Computed values

compound & symmetry & system & method & D(E) averaged from about 0.2 eV below to about 0.2 eV above E$_F$ [states/eV per atom] \\
\hline
CrWNb$_2$C$_2$ & No. 99 & - & r²SCAN & 0.525 \\
B2 GaRh & No. 221 & (110)-oriented surface, 4.2 Å thick & WC & 0.703 \\